Simulation summary

Crystal & Case & Method & Remark & Result \\
\hline
elementary step CH3CH2I* → CH2CH2I* + H* on Cl-covered Rh(111) with 6.0 preadsorbed Cl atoms per nm² & in-plane cell area 1.01 nm² & rev-vdW-DF2 & not checked against measurements & reaction energy (each species adsorbed separately) 0.61 eV \\
the reaction Co(iPr-dad)2* → Co(iPr-dad)* + iPr-dad* on Co/Si-terminated CoSi(100) precovered with 15.4 Si per nm² & 1.56 nm² cell, iPr-dad: 1,4-diisopropyl-1,4-diazabutadiene & optB88-vdW//rev-vdW-DF2 & this method puts whole depositions too far uphill; the surface itself rearranges; an adsorbed state may be short-lived; the layer rearranges into a higher form than its reference, and a lower one may exist; the layer is metastable & reaction energy (each species adsorbed separately) -2.32 eV \\
β-Si3N4(0001) with 6.0 NH2 and 6.0 NH per nm² & reaction N-WF3(NH2)2* + NH3 → N-WF2(NH2)3* + HF (co-reactant's ligand exchange; following N-H* + WF6 → N-WF5* + HF and then N-WF5* + NH3 → N-WF4(NH2)* + HF and then N-WF4(NH2)* + NH3 → N-WF3(NH2)2* + HF; the grafted W is bonded to one N of the surface; one surface proton has also moved), 1.50 nm² cell & rev-vdW-DF2//r²SCAN+rVV10 & not checked against measurements & reaction energy (from the separated reactants to the separated products) 1.14 eV; reaction energy (from the separated reactants to the separated products, at the best site found) 0.97 eV; reaction energy (from the separated reactants to the adsorbed products, before desorption) -0.22 eV; desorption energy of the gaseous product 1.36 eV \\
reaction Al(iPr-amd)(C2H5)2* → Al(iPr-amd)(C2H5)* + C2H5* on Al/Cu-terminated η2-CuAl(001) (axes b < c < a) & iPr-amd: N,N'-diisopropylacetamidinate & rev-vdW-DF2 & this method puts whole depositions too far uphill & reaction energy (each species adsorbed separately) -1.22 eV \\
SiF2N(CH3)2* → SiFN(CH3)2* + F* on the Ni/Si-terminated NiSi(010) surface (lattice parameters b < a < c) & - & rev-vdW-DF2 & not checked against measurements & reaction energy (each species adsorbed separately) -0.45 eV \\
fivefold-coordinated site on the α-AlF3 (01-12) surface & ligand transfer F* + BBr3 → Br* + BFBr2, which hands Br to a top Al atom (originally bonded to 5 F), surface area of 1.92 nm² per cell & ωB97M-V//r²SCAN+rVV10 & not checked against measurements; the ligand ends on another atom & reaction energy (from the most strongly bound state found to the separated products) 1.23 eV \\
the reaction CH2C(O)CHC(CH)O* → CH2CCHC(CH)O* + O* on Al/Ru-terminated RuAl(110) & - & RPBE//rev-vdW-DF2 & not checked against measurements & reaction energy (each species adsorbed separately) -0.23 eV \\
the reaction Ni(tmeda)Cl2* + AlI3* → Ni(tmeda)Cl* + AlClI3* on Al-terminated Ni2Al3(10-11) & tmeda: tetramethylethylenediamine & RPBE//rev-vdW-DF2 & this method puts whole depositions too far uphill; an adsorbate has partly split & reaction energy (each species adsorbed separately) 0.01 eV \\
reaction Al(acac)I* → Al(acac)* + I* on Al-terminated NiAl(100) & acac: acetylacetonate & rev-vdW-DF2 & this method puts whole depositions too far uphill & reaction energy (each species adsorbed separately) 0.21 eV \\
SiI2CH3* → SiICH3* + I* on the Mo/Si-terminated (110) surface of tetragonal MoSi2 & - & r²SCAN+rVV10//rev-vdW-DF2 & not checked against measurements & reaction energy (each species adsorbed separately) 0.17 eV \\
clean Al-adatom AlN(000-1)-(2×2) surface & reaction Al(CH3)3(g) → Al(CH3)2* + CH3* (dissociative adsorption; Al(CH3)2 goes to the N rest atom and CH3 to the Al adatom) at an adatom and the nearest rest atom (bare Al and bare N), A = 1.00 nm² per surface cell & rev-vdW-DF2//r²SCAN+rVV10 & not checked against measurements; other bonds change too & reaction energy (from the separated reactants to the product) -5.12 eV \\
dissociation of CH3OH* into CH2OH* and H* on the Si-terminated HfSi(210) surface (lattice parameters b < c < a) & - & RPBE//rev-vdW-DF2 & not checked against measurements & reaction energy (each species adsorbed separately) 0.92 eV \\